At the HSE06 level, F on N's site next to Mn on Ga's site in wurtzite GaN (space group P63mc) (in its lowest form at each charge) (remark: not checked against measurements) shows a defect relaxation volume in charge state +2 at E$_F$ = E$_{VBM}$ of 7.6 Å3, a relaxation volume in charge state +2 with the Fermi level at the conduction band minimum of 19.8 Å3, a strain derivative of the defect formation energy, dE_f/dε, for biaxial tension in the (001) plane, q = +2, E$_F$ at the VBM of -265 meV/%, a dE_f/dε for uniaxial stress ∥ [100] (ε > 0 in tension, q = +2, E$_F$ = E$_{VBM}$, min. over orientations) of -110 meV/% and a max. dE_f/dε over orientations (uniaxial stress ∥ [100], tensile ε > 0, q = +2, E$_F$ = E$_{VBM}$) of -80 meV/%.
At the r2SCAN level, the complex formed by zirconium on the aluminum site and fluorine on the oxygen site (Zr$_{\mathrm{Al}}$–F$_{\mathrm{O}}$) in corundum (Al$_2$O$_3$) (lowest formation energy configuration for each q) (remark: not checked against measurements) shows a defect relaxation volume in charge state +1 at E$_F$ = E$_{VBM}$ of 13.7 Å3 and a relaxation volume in charge state +1 with the Fermi level at the conduction band minimum of 21.6 Å3.
According to HSE06, platinum in an interstitial position (Pt$_{\mathrm{i}}$) in zinc-blende SiC (at the lowest point of the migration energy curve) (remark: a rival form or path lies close; not checked against measurements) has a defect relaxation volume in charge state +2 at E$_F$ = E$_{VBM}$ of 23.0 Å3 and a relaxation volume in charge state +2 with the Fermi level at the conduction band minimum of 22.2 Å3.
At the r2SCAN level, migration of the bromine interstitial in cubic Al$_3$Sc (space group Pm$\bar{3}$m) (in its equilibrium configuration Br kicks out a host Al and occupies its site, at the rate-limiting transition state for 3D diffusion, Br coordinated by 3 Al and 2 Sc, host Al displaced off-lattice) (remark: rough, from a coarse k-mesh) shows a V$_{rel}$ of 42.3 Å3.
At the r2SCAN level, boron in an interstitial position (B$_{\mathrm{i}}$) in tetragonal Nb$_4$N$_3$ (space group I4/mmm) (lowest-energy site, B coordinated by 6 Nb) (remark: rough, from a coarse k-mesh) shows a V$_{rel}$ of 5.4 Å3.
At the r2SCAN level, the complex formed by scandium on the zirconium site and chlorine on the oxygen site (Sc$_{\mathrm{Zr}}$–Cl$_{\mathrm{O}}$) in baddeleyite (ZrO$_2$) (lowest formation energy configuration for each q) (remark: not checked against measurements) shows a defect relaxation volume for q = 0 of 3.7 Å3, a strain derivative of the formation energy in charge state 0 under tensile biaxial strain in the (001) plane of -184 meV/% and a ∂E$_{form}$/∂ε for [100] uniaxial loading with free lateral relaxation, tensile strain positive, charge 0 of -12 meV/%.
According to HSE06, the complex formed by sulfur on the oxygen site and fluorine on the oxygen site (S$_{\mathrm{O}}$–F$_{\mathrm{O}}$) in monoclinic HfO$_2$ (lowest formation energy configuration for each q) (remark: not checked against measurements) has a defect relaxation volume in charge state -1 at E$_F$ = E$_{VBM}$ of 12.3 Å3, a relaxation volume in charge state -1 with the Fermi level at the conduction band minimum of 12.2 Å3, a strain derivative of the defect formation energy, dE_f/dε, for biaxial tension in the (001) plane, q = -1, E$_F$ at the VBM of -167 meV/% and a slope of defect formation energy vs. tensile strain, uniaxial stress along [100], charge -1, Fermi level at the valence band edge of -138 meV/%.
At the HSE06 level, the complex formed by potassium in an interstitial position and carbon on the oxygen site (K$_{\mathrm{i}}$–C$_{\mathrm{O}}$) in alpha-quartz SiO$_2$ (lowest formation energy configuration for each q) (remark: depends on the cell's size; not checked against measurements) shows a defect relaxation volume in charge state +1 at E$_F$ = E$_{VBM}$ of 41.0 Å3 and a relaxation volume in charge state +1 with the Fermi level at the conduction band minimum of 57.8 Å3.
At the r2SCAN level, Ir on Zn's site in wurtzite ZnO (space group P63mc) (in its lowest form at each charge) (remark: not checked against measurements) shows a defect relaxation volume in charge state +1 at E$_F$ = E$_{VBM}$ of 9.2 Å3, a relaxation volume in charge state +1 with the Fermi level at the conduction band minimum of 10.9 Å3, a strain derivative of the defect formation energy, dE_f/dε, for biaxial tension in the (001) plane, q = +1, E$_F$ at the VBM of -172 meV/%, a dE_f/dε for uniaxial stress ∥ [100] (ε > 0 in tension, q = +1, E$_F$ = E$_{VBM}$, min. over orientations) of -80 meV/% and a max. dE_f/dε over orientations (uniaxial stress ∥ [100], tensile ε > 0, q = +1, E$_F$ = E$_{VBM}$) of -28 meV/%.
According to HSE06, the complex formed by a fluorine vacancy and yttrium on the calcium site (V$_{\mathrm{F}}$–Y$_{\mathrm{Ca}}$) in α-CaF$_2$ (lowest formation energy configuration for each q) (remark: not checked against measurements) has a defect relaxation volume in charge state +1 at E$_F$ = E$_{VBM}$ of 0.1 Å3 and a relaxation volume in charge state +1 with the Fermi level at the conduction band minimum of 12.3 Å3.
According to HSE06, the complex formed by sulfur on the nitrogen site and beryllium on the aluminum site (S$_{\mathrm{N}}$–Be$_{\mathrm{Al}}$) in 2H-AlN (lowest formation energy configuration for each q) (remark: not checked against measurements) has a defect relaxation volume in charge state +1 at E$_F$ = E$_{VBM}$ of 9.6 Å3, a relaxation volume in charge state +1 with the Fermi level at the conduction band minimum of 16.6 Å3, a strain derivative of the defect formation energy, dE_f/dε, for biaxial tension in the (001) plane, q = +1, E$_F$ at the VBM of -92 meV/%, a dE_f/dε for uniaxial stress ∥ [100] (ε > 0 in tension, q = +1, E$_F$ = E$_{VBM}$, min. over orientations) of -44 meV/% and a max. dE_f/dε over orientations (uniaxial stress ∥ [100], tensile ε > 0, q = +1, E$_F$ = E$_{VBM}$) of -10 meV/%.
At the r2SCAN level, the complex formed by a substitutional carbon atom and a substitutional bismuth atom (C$_{\mathrm{Ge}}$–Bi$_{\mathrm{Ge}}$) in alpha-Ge (lowest formation energy configuration for each q) shows a defect relaxation volume in charge state +1 at E$_F$ = E$_{VBM}$ of -7.8 Å3, a relaxation volume in charge state +1 with the Fermi level at the conduction band minimum of -0.4 Å3, a strain derivative of the defect formation energy, dE_f/dε, for biaxial tension in the (001) plane, q = +1, E$_F$ at the VBM of 46 meV/%, a dE_f/dε for uniaxial stress ∥ [110] (ε > 0 in tension, q = +1, E$_F$ = E$_{VBM}$, min. over orientations) of 15 meV/% and a max. dE_f/dε over orientations (uniaxial stress ∥ [110], tensile ε > 0, q = +1, E$_F$ = E$_{VBM}$) of 30 meV/%.
According to r2SCAN, Al on Y's site next to Hf on Y's site in cubic Y2O3 (space group Ia-3) (in its lowest form at each charge) (remark: not checked against measurements) has a defect relaxation volume for q = 0 of -14.0 Å3.
According to PBEsol, the complex formed by a tantalum vacancy and tin on the tantalum site (V$_{\mathrm{Ta}}$–Sn$_{\mathrm{Ta}}$) in θ-TaN (space group P$\bar{6}$m2) (at the lowest point of the migration energy curve) (remark: a rival form or path lies close; not checked against measurements) has a V$_{rel}$ of 1.6 Å3.
At the r2SCAN level, nickel on the hafnium site (Ni$_{\mathrm{Hf}}$) in tetragonal HfSiO$_4$ (space group I4$_1$/amd) (lowest formation energy configuration for each q) (remark: not checked against measurements) shows a defect relaxation volume for q = 0 of 1.3 Å3.
According to DD-r2SCAN, the complex formed by yttrium on the zirconium site and yttrium on the zirconium site (Y$_{\mathrm{Zr}}$–Y$_{\mathrm{Zr}}$) in ordered Hf$_{0.5}$Zr$_{0.5}$O$_2$ (space group Pc) (ordered alloy, lowest-energy configuration for each charge state) (remark: not checked against measurements) has a defect relaxation volume for q = 0 of 16.7 Å3, a strain derivative of the formation energy in charge state 0 under tensile biaxial strain in the (001) plane of -272 meV/% and a ∂E$_{form}$/∂ε for [100] uniaxial loading with free lateral relaxation, tensile strain positive, charge 0 of 7 meV/%.
According to DD-r2SCAN, Bi on Si's site next to C on Si's site in diamond cubic Si (space group Fd-3m) (in its lowest form at each charge) has a defect relaxation volume in charge state -1 at E$_F$ = E$_{VBM}$ of -6.3 Å3, a relaxation volume in charge state -1 with the Fermi level at the conduction band minimum of -3.6 Å3, a strain derivative of the defect formation energy, dE_f/dε, for biaxial tension in the (001) plane, q = -1, E$_F$ at the VBM of 49 meV/%, a dE_f/dε for uniaxial stress ∥ [110] (ε > 0 in tension, q = -1, E$_F$ = E$_{VBM}$, min. over orientations) of -41 meV/% and a max. dE_f/dε over orientations (uniaxial stress ∥ [110], tensile ε > 0, q = -1, E$_F$ = E$_{VBM}$) of 87 meV/%.
At the HSE06 level, the complex formed by fluorine on the oxygen site and aluminum on the scandium site (F$_{\mathrm{O}}$–Al$_{\mathrm{Sc}}$) in C-type Sc$_2$O$_3$ (lowest formation energy configuration for each q) (remark: not checked against measurements) shows a defect relaxation volume in charge state +1 at E$_F$ = E$_{VBM}$ of -6.5 Å3, a relaxation volume in charge state +1 with the Fermi level at the conduction band minimum of -5.2 Å3, a biaxial strain coefficient of the defect formation energy ((001) plane, tensile positive), lowest value over all orientations, charge state +1, Fermi energy at the valence-band edge of 59 meV/%, a (dE_f/dε_∥)_max over orientations, (001) biaxial strain, tension positive, q = +1, E$_F$ = E$_{VBM}$ of 99 meV/%, a dE_f/dε for uniaxial stress ∥ [110] (ε > 0 in tension, q = +1, E$_F$ = E$_{VBM}$, min. over orientations) of 8 meV/% and a max. dE_f/dε over orientations (uniaxial stress ∥ [110], tensile ε > 0, q = +1, E$_F$ = E$_{VBM}$) of 63 meV/%.
According to r2SCAN, fluorine in an interstitial position (F$_{\mathrm{i}}$) in orthorhombic MoN (space group Pnma) (minimum-energy F site, neighbors: 3 Mo and 4 N, with N dislodged from host lattice sites) (remark: rough, from a coarse k-mesh) has a V$_{rel}$ of 14.2 Å3.
According to HSE06, the complex formed by an arsenic vacancy and silicon on the arsenic site (V$_{\mathrm{As}}$–Si$_{\mathrm{As}}$) in cubic GaAs (lowest formation energy configuration for each q) has a defect relaxation volume in charge state +2 at E$_F$ = E$_{VBM}$ of 21.8 Å3, a relaxation volume in charge state +2 with the Fermi level at the conduction band minimum of 59.3 Å3, a biaxial strain coefficient of the defect formation energy ((001) plane, tensile positive), lowest value over all orientations, charge state +2, Fermi energy at the valence-band edge of -120 meV/%, a (dE_f/dε_∥)_max over orientations, (001) biaxial strain, tension positive, q = +2, E$_F$ = E$_{VBM}$ of -100 meV/%, a dE_f/dε for uniaxial stress ∥ [110] (ε > 0 in tension, q = +2, E$_F$ = E$_{VBM}$, min. over orientations) of -60 meV/% and a max. dE_f/dε over orientations (uniaxial stress ∥ [110], tensile ε > 0, q = +2, E$_F$ = E$_{VBM}$) of -42 meV/%.
According to HSE06, the complex formed by a tellurium vacancy and a tellurium vacancy (V$_{\mathrm{Te}}$–V$_{\mathrm{Te}}$) in zinc-blende CdTe (space group F$\bar{4}$3m) (lowest formation energy configuration for each q) (remark: the pair may not be bound; not checked against measurements) has a defect relaxation volume in charge state +4 at E$_F$ = E$_{VBM}$ of 87.0 Å3, a relaxation volume in charge state +4 with the Fermi level at the conduction band minimum of 142.1 Å3, a biaxial strain coefficient of the defect formation energy ((001) plane, tensile positive), lowest value over all orientations, charge state +4, Fermi energy at the valence-band edge of -155 meV/%, a (dE_f/dε_∥)_max over orientations, (001) biaxial strain, tension positive, q = +4, E$_F$ = E$_{VBM}$ of -143 meV/%, a dE_f/dε for uniaxial stress ∥ [110] (ε > 0 in tension, q = +4, E$_F$ = E$_{VBM}$, min. over orientations) of -77 meV/% and a max. dE_f/dε over orientations (uniaxial stress ∥ [110], tensile ε > 0, q = +4, E$_F$ = E$_{VBM}$) of -67 meV/%.
According to DD-r2SCAN, the complex formed by hafnium on the silicon site and hafnium on the silicon site (Hf$_{\mathrm{Si}}$–Hf$_{\mathrm{Si}}$) in β-Si$_3$N$_4$ (lowest formation energy configuration for each q) (remark: not checked against measurements) has a defect relaxation volume in charge state -1 at E$_F$ = E$_{VBM}$ of 25.1 Å3 and a relaxation volume in charge state -1 with the Fermi level at the conduction band minimum of 22.8 Å3.
At the HSE06 level, the complex formed by hydrogen in an interstitial position and a substitutional beryllium atom (H$_{\mathrm{i}}$–Be$_{\mathrm{C}}$) in cubic diamond (C) (lowest formation energy configuration for each q) shows a defect relaxation volume for q = 0 of 6.2 Å3, a min. slope of formation energy vs. (001) biaxial tensile strain across orientational variants of the defect, charge 0 of -336 meV/%, a largest (most positive or least negative) strain derivative of the formation energy among defect orientations, (001) biaxial tension, q = 0 of -282 meV/%, a lowest slope of formation energy vs. tensile strain among defect orientations, uniaxial stress along [110], charge 0 of -205 meV/% and a highest slope of formation energy vs. tensile strain among defect orientations, uniaxial stress along [110], charge 0 of -87 meV/%.
At the DD-r2SCAN level, the complex formed by an oxygen vacancy and indium on the gallium site (V$_{\mathrm{O}}$–In$_{\mathrm{Ga}}$) in β-Ga$_2$O$_3$ (space group C2/m) (lowest formation energy configuration for each q) (remark: not checked against measurements) shows a defect relaxation volume for q = 0 of 3.2 Å3, a strain derivative of the formation energy in charge state 0 under tensile biaxial strain in the (001) plane of -6 meV/% and a ∂E$_{form}$/∂ε for [100] uniaxial loading with free lateral relaxation, tensile strain positive, charge 0 of -43 meV/%.
At the DD-r2SCAN level, the complex formed by hydrogen in an interstitial position and magnesium on the boron site (H$_{\mathrm{i}}$–Mg$_{\mathrm{B}}$) in cubic BN (space group F$\bar{4}$3m) (lowest formation energy configuration for each q) (remark: not checked against measurements) shows a defect relaxation volume in charge state +1 at E$_F$ = E$_{VBM}$ of 12.2 Å3, a relaxation volume in charge state +1 with the Fermi level at the conduction band minimum of 12.8 Å3, a biaxial strain coefficient of the defect formation energy ((001) plane, tensile positive), lowest value over all orientations, charge state +1, Fermi energy at the valence-band edge of -510 meV/%, a (dE_f/dε_∥)_max over orientations, (001) biaxial strain, tension positive, q = +1, E$_F$ = E$_{VBM}$ of -480 meV/%, a dE_f/dε for uniaxial stress ∥ [110] (ε > 0 in tension, q = +1, E$_F$ = E$_{VBM}$, min. over orientations) of -286 meV/% and a max. dE_f/dε over orientations (uniaxial stress ∥ [110], tensile ε > 0, q = +1, E$_F$ = E$_{VBM}$) of -229 meV/%.
According to DD-r2SCAN, vanadium on the aluminum site in rhombohedral LaAlO$_3$ (lowest formation energy configuration for each q) (remark: rough, as the host's stress is far from linear; not checked against measurements) has a defect relaxation volume in charge state +1 at E$_F$ = E$_{VBM}$ of 3.4 Å3 and a relaxation volume in charge state +1 with the Fermi level at the conduction band minimum of 2.1 Å3.
At the HSE06 level, the complex formed by a germanium vacancy and tantalum on the germanium site (V$_{\mathrm{Ge}}$–Ta$_{\mathrm{Ge}}$) in rutile GeO$_2$ (space group P4$_2$/mnm) (at the lowest point of the migration energy curve) (remark: not checked against measurements) shows a defect relaxation volume in charge state -3 at E$_F$ = E$_{VBM}$ of 15.3 Å3 and a relaxation volume in charge state -3 with the Fermi level at the conduction band minimum of -10.0 Å3.
According to RPBE, the complex formed by a lattice vacancy and a substitutional chromium atom (V$_{\mathrm{Ni}}$–Cr$_{\mathrm{Ni}}$) in fcc Ni (at the lowest point of the migration energy curve) (remark: a rival form or path lies close; this method missed its lab check) has a V$_{rel}$ of -2.6 Å3.
At the RPBE level, helium in an interstitial position (He$_{\mathrm{i}}$) in α-Ti (at the lowest point of the migration energy curve) (remark: a rival form or path lies close; the same calculation in PBEsol missed its lab check) shows a V$_{rel}$ of 7.7 Å3.
At the r2SCAN level, migration of the nitrogen interstitial in orthorhombic Mo$_2$C (space group Pbcn) (stable site: N on an C site with the C kicked out, topmost saddle for [001] hopping, N next to 4 Mo) (remark: rough, from a coarse k-mesh) shows a V$_{rel}$ of 7.7 Å3.
At the r2SCAN level, Br trapped at a vacancy of Al in RhAl (space group Pm-3m) (Br next to 8 Rh and 6 Al) (remark: rough, from a coarse k-mesh) shows a V$_{rel}$ of 10.4 Å3.